Simulation summary

Crystal	System	Method	Remark	Result
amorphous SiO2 with surface densities of 2.1 OSi(CH3)3 per nm² and 2.1 OH per nm²	recoil ejection of Si(OH)2 from the surface, 17.43 eV recoil of Si(OH)2 as a whole along the outward surface normal, 2 Si-O bonds to the surface, Si 4.83 Å below the highest atom, 1.45 nm² cell, 0 K, single trajectory, departing fragment = kicked atoms plus any ligands still attached, minus any atoms that broke away	r2SCAN molecular dynamics	may be off, as the trajectory didn't conserve energy well; a learned potential made the glass	magnetic moment within the departing fragment's atomic spheres at 340.7 fs 0.00 μ_B; magnetic moment within the departing fragment's atomic spheres at 395.72 fs 0.00 μ_B; magnetic moment within the departing fragment's atomic spheres at 454.26 fs 0.00 μ_B; magnetic moment within the departing fragment's atomic spheres at 501.87 fs 0.00 μ_B
fluorinated monoclinic HfO2(-111) at a coverage of 18.3 F nm⁻²	recoil ejection of HfF from the surface, outward normal recoil of the entire HfF group, E = 13.84 eV (3 Hf-O + 4 Hf-F bonds to the substrate, Hf depth 1.78 Å from the topmost atom), 1.31 nm² lateral cell, 0 K, 1 trajectory, ejected fragment = kicked atoms + ligands carried along − any that split off	r2SCAN molecular dynamics	-	magnetic moment within the departing fragment's atomic spheres at 139.85 fs 0.00 μ_B; magnetic moment within the departing fragment's atomic spheres at 166.85 fs 0.00 μ_B; magnetic moment within the departing fragment's atomic spheres at 196.85 fs 0.00 μ_B; magnetic moment within the departing fragment's atomic spheres at 229.85 fs 0.00 μ_B
monolayer of MoS2, then modified (S replaced by 2 O: 5.7 per nm²)	recoil ejection of SO2 from the surface, kick along the outward normal to the group SO2 as a whole, which has 2 S-O bonds to the surface and whose S lies 0.71 Å below the highest atom, 1.40 nm² cell at 0 K, one trajectory after a recoil of 1.678 eV, the departing fragment being the kicked atoms with any ligands that hung on them, less any that have broken away	r2SCAN molecular dynamics	may be off, as the trajectory didn't conserve energy well	magnetic moment within the departing fragment's atomic spheres at 35.04 fs 0.00 μ_B; magnetic moment within the departing fragment's atomic spheres at 248.04 fs 0.00 μ_B; magnetic moment within the departing fragment's atomic spheres at 305.03 fs 0.00 μ_B; magnetic moment within the departing fragment's atomic spheres at 368.03 fs 0.00 μ_B; magnetic moment within the departing fragment's atomic spheres at 437.03 fs 0.00 μ_B; magnetic moment within the departing fragment's atomic spheres at 512.03 fs 0.00 μ_B
Si0.5Ge0.5(100)-(2×1) with one H on each dimer atom, then O added at 3.3 per nm²	recoil ejection of SiO2 from the surface, E_kick = 16.15 eV away from the surface along its normal, on SiO2 as a whole incl. bridging ligands, single run, 1 Si-Ge, 1 Si-O and 2 O-Si anchoring bonds, Si 2.69 Å below the topmost atom, 1.22 nm² cell, 0 K, fragment tracked as kicked atoms with attached ligands, dissociated ones removed	r2SCAN molecular dynamics	-	magnetic moment within the departing fragment's atomic spheres at 83.02 fs 0.36 μ_B; magnetic moment within the departing fragment's atomic spheres at 100.85 fs 0.40 μ_B; magnetic moment within the departing fragment's atomic spheres at 123.35 fs 0.47 μ_B; magnetic moment within the departing fragment's atomic spheres at 157.85 fs 0.01 μ_B